Simulation summary

| Formula | Space group | System | Method | Remark | Result |
|---|---|---|---|---|---|
| Ca2SF2 | P-3m1 | temperature: 300 | PET-MAD, anharmonic (SCPH), static frequency at 300 K, on a structure that the potential relaxed and DFT didn't | - | static frequency of the lowest optical mode at Γ at 300 K by SCPH in a learned potential 150 cm⁻¹ |
| Mg4AgAu2Bi | P4/mmm | - | DFT-r2SCAN | - | calculated band gap 0.00 eV |
| HfRuSb | F-43m | - | DFT-r2SCAN | - | density 10.74 g/cm³; energy above competing phases 58 meV/atom; cohesive energy 5.67 eV/atom; states at Fermi level 1.12 per eV per atom |
| TaOs4 | I4/m | - | time-dependent LDA | - | main peak of electron energy loss by TDDFT 28.6 eV |
| Rb3CuS2 | R-3c | - | r2SCAN+rVV10 | - | calculated least direct gap 2.26 eV |
| Li2CrP2 | P63/mmc | - | DFT-r2SCAN | - | magnetic moment 0.00 μB per atom |
| TlPb6S7 | P-1 | - | DFT-r2SCAN | - | density 7.47 g/cm³; energy above competing phases 13 meV/atom; cohesive energy 3.44 eV/atom |
| KRu2P2 | I4/mmm | - | r2SCAN+rVV10 | - | formation energy -0.71 eV per atom |
| NaPbF3 | R3c | - | r2SCAN, static, by perturbation theory | - | powder's static d 1.53 pm/V; static d for like polarisations in the best direction 2.75 pm/V |
| Ca5MgTi6O18 | Pmc21 | - | DFT-r2SCAN | - | density 4.03 g/cm³; energy above competing phases 24 meV/atom; cohesive energy 6.43 eV/atom |
| HoMgSiH | P4/nmm | - | DFT-r2SCAN | 4f moments left out | magnetic moment 0.00 μB per atom |
| LuBi2O4Cl | P4/mmm | start: r²SCAN | GW (G0W0@r2SCAN) | - | calculated band gap 3.00 eV |
| AgCdI3 | R-3 | - | DFT-HSE06 | - | calculated least direct gap 2.91 eV; density 5.19 g/cm³; energy above competing phases 42 meV/atom |
| TlAgTe | Pnma | gap: HSE06, wavelength: 589, thickness: 500 | r2SCAN+rVV10 with independent particles and HSE06's gap | - | spread of the onset of absorption between polarisations 0.09 eV; absorption coefficient at 589 nm 34.11 per μm; limiting solar efficiency of a film 500 nm thick 26.2 %; electronic permittivity by independent particles 14.33 |
| TlVO2(TeO3) | Cc | - | DFT-r2SCAN | - | formation energy -1.68 eV per atom |
| PtCuSi | F-43m | - | DFT-r2SCAN | - | volume 15.6 Å³ per atom |
| Li2MgZrF8 | I-4 | - | DFT (LDA) | - | formation energy -3.68 eV per atom |
| CaZn2 | P6/mmm | - | DFT-r2SCAN | - | spin polarisation of the current, negative for the minority spin 0.0 % |
| PbMgF6 | R-3 | - | DFT-HSE06 | - | calculated band gap 5.43 eV |
| Ca3BiF4 | P4/mmm | - | r2SCAN+rVV10 | - | width of the clear window above the lowest plasmon 1.15 eV; width of the hyperbolic range of photon energy 2.16 eV; chroma C* 75; lightness L* 80; redness a* -10; yellowness b* 75 |
| ScNb3S5 | P3m1 | - | DFT-r2SCAN | - | least plasma energy over polarisations 0.43 eV; share of sunlight that a flat surface absorbs 48 %; transmittance of daylight through a film 200 nm thick 0.0 %; reflectance at 633 nm 46 %; plasmonic quality −ε1/ε2 at 633 nm 0.00; contrast of the reflectance between polarisations at 633 nm 6 points |
| MgPtSn | R-3m | - | r2SCAN, from the optical spectrum | - | plasma energy of the free electrons 5.87 eV |
| Ac4Rh3 | I-43d | - | PBEsol, Reuss's bound at 300 K | - | Reuss bulk modulus at 300 K by PBEsol 58.6 GPa |
| KBa2NH2 | R-3m | - | r2SCAN+rVV10 | - | magnetic moment 0.00 μB per atom |